With PBE, we obtain for TaSi (space group I41md) an atomic volume of 17.1 Å3/atom. With MACE-MPA-0 (machine-learned potential), we obtain for ordered PbS0.5Se0.5 (space group Imma) a bulk elastic modulus of 46 GPa. Calculations on Mg2GeCuO4 (space group R3m) with AM05 yield a density of states N(E) averaged over approximately E_F ± 0.2 eV of 0.426 states/eV per atom. With PBE+D3(BJ), we obtain for Pt2SnS6 (space group P-3m1) ((0001) biaxial strain, ε = +2%) an ε_zz (z normal to the (0001) plane) of -2.998 %. With optB88-vdW, we obtain for ordered GeS0.5Se1.5 (space group P3m1) a density of states N(E) averaged over approximately E_F ± 0.2 eV of 0.246 states/eV per atom. Calculations on InScNAs (space group P3m1) with PET-OMat-S (machine-learned potential) yield a formation energy from the elements of -0.59 eV/atom. With PBE, we obtain for ordered GeS0.25Se0.25Te0.5 (space group P2/m) a cell parameter a of 7.069 angstrom, a b lattice parameter of 4.095 angstrom, a cell parameter along the c axis of 7.096 angstrom, a density of 5.634 g/cc, an avg. NN distance r_NN of 2.842 angstrom and an angle β between the conventional lattice vectors a and c of 109.5 degrees. With HSE06@PBE, we obtain for CsPbSnF5 (space group Fmmm) a calculated electronic band gap of 4.34 eV. Calculations on PtZrS4 (space group C2/m) with optB88-vdW (remark: without LO-TO splitting) yield a highest optical phonon frequency at Γ of 340 cm-1. Calculations on Ge6S3Se2Te (space group P4/mmm) with PBE yield an atomic volume of 22.3 Å3/atom. Calculations on Sc2NbSbO8 (space group Cm) with MACE-MPA-0 (machine-learned potential) yield an atomic volume of 14.1 Å3/atom. Calculations on ordered CsSnCl1.5Br1.5 (space group P-4m2) (+2.4% uniaxial strain parallel to [100]) with PBE yield a cell parameter along the c axis of 11.51 angstrom, a density of 3.589 g/cc, an avg. NN distance r_NN of 3.112 angstrom, a minimum first-shell distance around Cs of 3.988 angstrom, a distance from Cs to its farthest first-shell neighbor of 4.226 angstrom and an average Poisson strain of -0.356 %. Calculations on Al2InP3 (space group Imm2) with GW (G0W0 from PBEsol) yield a calculated E_g^dir of 2.315 eV. Calculations on perovskite ZnKF3 (space group Pm-3m) with MS2 (remark: doubtful) yield a directionally averaged hole effective mass (harmonic mean) of 1.209 m0. With PBE, we obtain for CdSrF4 (space group R-3m) a C33 of 110.2 GPa, a C44 of 35.97 GPa, a Poisson's ratio (Hill) of 0.343, a polycrystalline longitudinal sound velocity of 4.819 km s⁻¹, a polycrystalline shear wave velocity of 2.354 km s⁻¹ and a Debye temperature from elastic wave velocities of 316.7 K. With r²SCAN, we obtain for As3N5 (space group Imm2) (+1.2% biaxial strain in the (100) plane) a directionally averaged hole effective mass (harmonic mean) of 1.380 m0, an E_strain of 1.342 meV atom⁻¹ and a mean in-plane stress σ_∥ (positive = tensile) of 1.943 GPa. Calculations on ordered Si0.5Ge2.5N4 (space group I-4) with PBEsol yield a static dielectric constant κ of 11.6. With r²SCAN0, we obtain for SnTi2Pb3O9 (space group Pm) ((001) biaxial strain, ε = +2.25%) a calculated electronic band gap of 4.49 eV. Calculations on Zn6S3SeTe2 (space group Pmm2) with HSE06@PBE yield a calculated E_g^dir of 2.089 eV. With PET-OMat-S (machine-learned potential), we obtain for Ca2MnCoO6 (space group P4/mmm) a bulk elastic modulus of 130 GPa. With PBE, we obtain for ordered Sc0.75Al0.25N (space group R-3m) (-0.5% uniaxial strain parallel to [11-20]) an E_strain of 0.329 meV atom⁻¹ and a stress along the uniaxial loading direction (positive for tension) of -1.801 GPa. With PBEsol, we obtain for ordered Sn0.75Ge0.25O (space group Cm) a calculated E_g^dir of 1.613 eV. With MACE-MPA-0 (machine-learned potential), we obtain for NbTaLiAgO6 (space group R3) (-1% uniaxial strain parallel to [0001]) an atomic volume of 12.0 Å3/atom. With r²SCAN+rVV10, we obtain for SiSbI (space group P3m1) a density of states N(E) averaged over approximately E_F ± 0.2 eV of 0.406 states/eV per atom and an average Fermi velocity of 5.805 10⁵ m/s.